With r2SCAN meta-GGA, we obtain for a boron substitutional on hafnium in monoclinic HfO2 (spin magnetic moments of 1 and 0 μB in charge states 0 and -1, respectively) (remark: it has rearranged away from the named sites; the host also self-traps holes; such energies were too low in their lab check) a Franck-Condon photoionization energy for hole release from charge 0 of 1.44 eV.